DFT results

In3Ga3Al2N8 (space group Pm), neutral N vacancy (site 2 of 8), 32-atom cell by DFT (r2SCAN) -> average displacement of first-nearest-neighbor atoms away from the defect site -0.001 Å, maximum atomic displacement in the host lattice 0.367 Å
tetragonal CaGeN (space group P4/nmm), neutral Ge vacancy, simulation box of 24 atoms by DFT (r2SCAN) -> average displacement of first-nearest-neighbor atoms away from the defect site 0.247 Å, maximum atomic displacement in the host lattice 0.247 Å
monoclinic Hf₃Co₂Ni₄Si₆ (space group C2/m), neutral Si-on-Co antisite defect, simulation box of 45 atoms by DFT (r2SCAN) -> average displacement of first-nearest-neighbor atoms away from the defect site 0.134 Å, maximum atomic displacement in the host lattice 0.143 Å
trigonal Y₃Sc₂InN₆ (space group P-3m1), neutral Y vacancy (site 1 of 2), simulation box of 48 atoms by DFT (r2SCAN) -> average displacement of first-nearest-neighbor atoms away from the defect site 0.149 Å, maximum atomic displacement in the host lattice 0.154 Å
MgRh6Si4 (space group P-6m2), neutral Rh vacancy (4-fold site), 33-atom cell by DFT (r2SCAN) -> average displacement of first-nearest-neighbor atoms away from the defect site 0.028 Å, maximum atomic displacement in the host lattice 0.096 Å
Cd7SSe2Te4 (space group Cm), neutral Cd vacancy (site 4 of 7), 28-atom cell by DFT (r2SCAN) -> average displacement of first-nearest-neighbor atoms away from the defect site -0.087 Å, maximum atomic displacement in the host lattice 0.224 Å
hexagonal CaCu₂Ga₃ (space group P6/mmm), neutral Ga-on-Cu antisite defect, simulation box of 36 atoms by DFT (r2SCAN) -> average displacement of first-nearest-neighbor atoms away from the defect site 0.069 Å, maximum atomic displacement in the host lattice 0.070 Å
hexagonal SnMoTe₄ (space group P-6m2), neutral Te-on-Sn antisite defect, simulation box of 24 atoms by r2SCAN+rVV10 -> average displacement of first-nearest-neighbor atoms away from the defect site 0.037 Å, maximum atomic displacement in the host lattice 0.048 Å
Ni2HfGe2 (space group I4/mmm), neutral Ni vacancy, 25-atom cell by DFT (r2SCAN) -> average displacement of first-nearest-neighbor atoms away from the defect site -0.228 Å, maximum atomic displacement in the host lattice 0.231 Å
tetragonal Au₄GaSnSb₂ (space group I4/mmm), neutral Sb vacancy, simulation box of 32 atoms by DFT (r2SCAN) -> average displacement of first-nearest-neighbor atoms away from the defect site -0.496 Å, maximum atomic displacement in the host lattice 1.205 Å
orthorhombic In₂AlSb₃ (space group Pmmn), neutral In vacancy (site 2 of 2), simulation box of 24 atoms by DFT (PBEsol) -> average displacement of first-nearest-neighbor atoms away from the defect site -0.202 Å, maximum atomic displacement in the host lattice 0.682 Å
monoclinic Y₅HfN₆ (space group C2/m), neutral Y vacancy (site 2 of 3), simulation box of 36 atoms by DFT (r2SCAN) -> average displacement of first-nearest-neighbor atoms away from the defect site 0.158 Å, maximum atomic displacement in the host lattice 0.184 Å